Computed values

Compound, Space group, Theory, Result
RhPt2Cu, Cmmm, r²SCAN, states at Fermi level with spin-orbit coupling 0.82 per eV per atom; cohesive energy with spin-orbit coupling 4.98 eV/atom
Pd3SnSb, "Cm, #8", r²SCAN, states at Fermi level with spin-orbit coupling 0.36 per eV per atom